{"formula": "quartz (silica)", "sg": "P3₂21, #154", "case": "defect pair of F at the O position and a missing O atom, net spin 1 μB at charge 0 and 0 μB at charge -1, in a metastable form at charge 0", "xc": "r²SCAN + one-dimensional multiphonon theory with HSE06 coupling", "remark": "it has rearranged away from the named sites; one vibration describes it poorly; near or past the s-wave limit, so it only shows fast capture; such values missed their lab check badly, and real capture can be far faster", "direct multiphonon capture cross-section at 300 K (electron capture at charge 0) [cm²]": 3.2e-13}
{"formula": "C", "sg": "Fd-3m", "case": "Li on C's site, net spin 2 μB at charge +1 and 3 μB at charge 0", "xc": "r²SCAN + one-dimensional multiphonon theory with HSE06 coupling", "remark": "the spin is unsure; other routes probably dominate; depends on where the coupling is taken; such values missed their lab check badly, and real capture can be far faster", "direct multiphonon capture cross-section at 300 K (hole capture at charge 0) [cm²]": 1e-16}